Simulation summary

r2SCAN meta-GGA gives V3OsSi4 (R3) a cell volume per atom of 13.0 Å^3/atom.
r2SCAN meta-GGA gives BaGa2Te4 (Cccm) a cell volume per atom of 36.0 Å^3/atom.